Computed values

## potassium beryllium arsenide K₄BeAs₂ (R-3m)
r²SCAN+rVV10 with independent particles and r²SCAN+rVV10's gap, at long wavelengths results
static birefringence Δn (IPA): 0.362
index of refraction n(λ → ∞) at the independent-particle level: 2.24

## filled skutterudite CaOs₄Sb₁₂
a learned potential, Reuss's bound at 300 K, on a structure that the potential relaxed and DFT didn't results
Reuss bulk modulus at 300 K from a machine-learning interatomic potential: 106.4 GPa

## barium gold fluoride Ba₃Au₂F₄ (Cmmm)
r²SCAN+rVV10 results
density: 7.21 g/cm^3
energy above the convex hull of competing phases: 62 meV atom⁻¹
atomization energy per atom: 4.97 eV/atom
Fermi-level density of states: 0.06 per eV per atom

## Rb₂HfI₄Br₂ (I4/mmm)
r2SCAN results
volume: 41.0 Å³ per atom